compound	symmetry	system	functional	nearest-neighbour distance dNN of Sr (neighbour: P), charge +1 [Å]	displacement of Sr from the lattice site in charge state +1 [Å]	nearest-neighbour distance dNN of Sr (neighbour: P), charge 0 [Å]	displacement of Sr from the lattice site in charge state 0 [Å]	nearest-neighbour distance dNN of Sr (neighbour: P), charge -1 [Å]	displacement of Sr from the lattice site in charge state -1 [Å]
ordered Ga0.75Al0.25P	P-43m	strontium replacing gallium, an ordered alloy	r2SCAN meta-GGA	2.83	0.52	2.75	0.63	2.77	0.12